Crystal, Space group, Case, experiment, Theory, Remark, Result
AlWN2, P3m1, "biaxial ε_∥ = +2.4%, (0001) plane", -, PW91, -, N(E) within ~0.2 eV of E_F 0.711 states/eV per atom; Fermi velocity averaged over the Fermi surface 2.309 10⁵ m/s
PbSi5, P3m1, "[0001] axis strained by +2.4%, remaining dimensions unchanged", -, GGA-PBEsol, -, N(E) within ~0.2 eV of E_F 0.181 states/eV per atom; strain energy per atom 5.591 meV per atom; applied uniaxial stress (σ > 0 for tension) 3.075 GPa
WNbSr2O6, P4/m, under 12 GPa pressure, -, DFT-LDA, -, N(E) within ~0.2 eV of E_F 0.218 states/eV per atom
VAlC2, P3m1, "biaxial ε_∥ = +2%, (0001) plane", -, PW91, -, N(E) within ~0.2 eV of E_F 0.238 states/eV per atom
Sn2NiPt, P-3m1, -, -, vdW-DF, -, N(E) within ~0.2 eV of E_F 0.506 states/eV per atom; Fermi velocity averaged over the Fermi surface 7.423 10⁵ m/s
ScI2, Fm-3m, -, -, GGA-PBEsol, -, N(E) within ~0.2 eV of E_F 1.771 states/eV per atom; Fermi velocity averaged over the Fermi surface 1.558 10⁵ m/s; free-carrier plasma energy averaged over all directions 2.541 eV; direction-averaged ρλ 16.07 10⁻¹⁶ Ω m²
Cd4S2SeTe, P4mm, -, -, optB86b-vdW, -, N(E) within ~0.2 eV of E_F 0.124 states/eV per atom
GeSSe, P3m1, "[11-20] axis strained by +2%, remaining dimensions unchanged", -, r²SCAN+rVV10, -, N(E) within ~0.2 eV of E_F 0.156 states/eV per atom
NiFe, Pm-3m, -, "Fe0.5Ni0.5 (alloy, Fm-3m): ordered moment 2.54 μB (single crystal, for Fe, 300 K, disordered, neutron scattering)", r²SCAN, -, N(E) within ~0.2 eV of E_F 1.282 states/eV per atom; Fermi velocity averaged over the Fermi surface 3.163 10⁵ m/s; spin polarisation near the Fermi level -78.44 %; largest local magnetic moment (spin contribution) 3.096 Bohr magnetons
Si2VMo2N5, R3m, -, -, DFT-LDA, -, N(E) within ~0.2 eV of E_F 0.449 states/eV per atom
In2GdLu, Fm-3m, -, -, LDA (VWN), doubtful, N(E) within ~0.2 eV of E_F 0.806 states/eV per atom; spin polarisation near the Fermi level -27.33 %
AlZrB4, Pmmm, "biaxial ε_∥ = +1%, (001) plane", -, r²SCAN, -, N(E) within ~0.2 eV of E_F 0.156 states/eV per atom
W5Ir, Cmmm, at 7.5 GPa, -, r²SCAN, -, N(E) within ~0.2 eV of E_F 0.769 states/eV per atom
ZrSeTe, -, sheet, -, GGA-PBE, -, N(E) within ~0.2 eV of E_F 0.271 states/eV per atom
TiZrP2Br2, -, sheet, -, GGA-PBE, doubtful, N(E) within ~0.2 eV of E_F 0.337 states/eV per atom
Ga2NAs, P3m1, -, -, GGA-PBEsol, -, N(E) within ~0.2 eV of E_F 0.125 states/eV per atom
KCu4As2, R-3m, -, -, GGA-PBE, -, N(E) within ~0.2 eV of E_F 0.285 states/eV per atom
SnAl2PbO6, P-3m1, -, -, MS2, -, N(E) within ~0.2 eV of E_F 0.108 states/eV per atom
Au2LuB2C, I4/mmm, -, -, MS2, -, N(E) within ~0.2 eV of E_F 0.220 states/eV per atom
SnCSi6, R3m, "(0001) biaxial strain, ε_∥ = +1.5%, ε_⊥ = 0", -, GFN1-xTB (tight binding), -, "N(E) within ~0.2 eV of E_F 0.251 states/eV per atom; strain energy per atom 5.842 meV per atom; average in-plane normal stress (+ tensile, − compressive) 3.111 GPa"
NbRuPb2O6, P4/mmm, -, -, GGA-PBEsol, -, N(E) within ~0.2 eV of E_F 0.329 states/eV per atom; spin polarisation near the Fermi level -32.88 %; largest local magnetic moment (spin contribution) 0.726 Bohr magnetons
AuIn2Sn2, Aea2, +1.5% biaxial strain in the (001) plane, -, GGA-PBEsol, doubtful, N(E) within ~0.2 eV of E_F 0.453 states/eV per atom; strain energy per atom 1.757 meV per atom
MoTaTiSi6, P2, -, -, GGA-PBEsol, -, N(E) within ~0.2 eV of E_F 0.337 states/eV per atom
MoSiC2, P6_3mc, -, -, r²SCAN+rVV10+SOC, -, N(E) within ~0.2 eV of E_F 0.309 states/eV per atom
B19 PdTi, Pmma, -, -, r²SCAN, -, N(E) within ~0.2 eV of E_F 1.035 states/eV per atom; Fermi velocity averaged over the Fermi surface 3.174 10⁵ m/s; total energy with respect to the CsCl structure type -89.18 meV per atom
α′-InAg3, Pm-3m, "(110) biaxial strain, ε_∥ = +1.5%, ε_⊥ = 0", -, GGA-PBEsol, -, "N(E) within ~0.2 eV of E_F 0.296 states/eV per atom; Fermi velocity averaged over the Fermi surface 12.27 10⁵ m/s; strain energy per atom 5.630 meV per atom; average in-plane normal stress (+ tensile, − compressive) 3.210 GPa"
RuHfSr2O6, C2/m, "(001) biaxial strain, ε_∥ = +4.5%, ε_⊥ = 0", -, r²SCAN, -, "N(E) within ~0.2 eV of E_F 0.198 states/eV per atom; spin polarisation near the Fermi level -100 %; largest local magnetic moment (spin contribution) 1.495 Bohr magnetons; strain energy per atom 55.59 meV per atom; average in-plane normal stress (+ tensile, − compressive) 14.38 GPa"
Nb4HfN5, I4/mmm, under 6 GPa pressure, -, GGA-PBE, -, N(E) within ~0.2 eV of E_F 0.370 states/eV per atom
Au2PdPt, P2/m, +0.5% strain applied along the [001] axis, -, GGA-PBE, -, N(E) within ~0.2 eV of E_F 0.649 states/eV per atom; Fermi velocity averaged over the Fermi surface 4.896 10⁵ m/s; strain energy per atom 0.222 meV per atom; applied uniaxial stress (σ > 0 for tension) 0.681 GPa
RhLi, P-6m2, at the lattice parameters of LiPt, -, GGA-PBE, -, N(E) within ~0.2 eV of E_F 1.006 states/eV per atom; free-carrier plasma energy averaged over all directions 6.703 eV; intraband plasma frequency ω_p (E ∥ ab) 8.188 eV; direction-averaged ρλ 7.290 10⁻¹⁶ Ω m²; resistivity–mean free path product in the basal plane 4.900 10⁻¹⁶ Ω m²
NiIr, Cmmm, -, -, WC, -, N(E) within ~0.2 eV of E_F 1.762 states/eV per atom; Fermi velocity averaged over the Fermi surface 2.979 10⁵ m/s
NiTlCs2F6, Fm-3m, -, -, GGA-PBE, -, N(E) within ~0.2 eV of E_F 0.280 states/eV per atom; spin polarisation near the Fermi level 99.40 %; largest local magnetic moment (spin contribution) 0.956 Bohr magnetons